gamma′-TiCo₃, Ti-site Ge, 12.5% Ge doping; r2SCAN meta-GGA (remark: doubtful); density of states within about 0.4 eV of the Fermi level: 0.827 states/eV per atom; spin polarisation near the Fermi level: -73.63 %; net spin moment of the cell: 23.63 μB; largest spin moment on one atom: 1.327 μB
Sr₅Zn₂ (space group C2/c, no. 15); SG4; density of states within about 0.4 eV of the Fermi level: 1.181 states/eV per atom
TiNi₁₂Sb₃ (space group P4/mmm, no. 123), Ni-site Au (site 2 of 5), 8.33% Au doping; HSE06 hybrid DFT; density of states within about 0.4 eV of the Fermi level: 0.456 states/eV per atom
Zr5ZnSn3 (space group P63/mcm), Al substituting for Zn, 1 in 4; r²SCAN+SOC; density of states within about 0.4 eV of the Fermi level: 0.656 states/eV per atom
C15 TaV₂, vanadium-site Nb, on 1 of 16 sublattice sites; DFT-LDA; density of states within about 0.4 eV of the Fermi level: 1.238 states/eV per atom
BaMg4Ge2Si (space group P4/mmm), neutral Ge vacancy, 32-atom cell; AM05; density of states within about 0.4 eV of the Fermi level: 0.200 states/eV per atom
B2 TiCo (space group Pm-3m); v2-sregTM; density of states within about 0.4 eV of the Fermi level: 0.761 states/eV per atom; spin polarisation near the Fermi level: 62.37 %; largest spin moment on one atom: 1.144 μB
ordered Ba₀.₅Ca₀.₅N₂ (space group C2, no. 5); r2SCAN meta-GGA; density of states within about 0.4 eV of the Fermi level: 0.469 states/eV per atom